Calculated properties

At the DFT-r2SCAN level, Bi₂CaTl₂ in P6₃/mmc shows a V/N of 36.6 A^3/atom.
At the DFT-r2SCAN level, Co₂MgPd₉ in I4/mmm shows a V/N of 14.5 A^3/atom.